{"formula": "tetrataenite (NiFe)", "case": "uniaxial [100] strain of -3%", "xc": "WC", "average DOS within approximately ±0.2 eV of the Fermi level [states/eV per atom]": 0.653, "average Fermi velocity [10⁵ m/s]": 4.429, "spin polarization around the Fermi energy [%]": -30.00, "maximum local spin moment [Bohr magnetons]": 2.575, "lab value": "unstrained Fe0.5Ni0.5 (alloy, Fm-3m): ordered moment = 2.54 μB (single crystal, for Fe, 300 K, disordered, neutron scattering)"}
{"formula": "SiAsS", "sg": "P-1, no. 2", "xc": "rev-vdW-DF2", "effective mass of electrons [m0]": 0.45}
{"formula": "MoAl", "sg": "Pmma, no. 51", "xc": "vdW-DF3-opt1", "volume per atom [Å3/atom]": 15}
{"formula": "HfTiSi", "sg": "P4/nmm, no. 129", "xc": "DFT-PBEsol", "ΔH_f [eV per atom]": -0.8}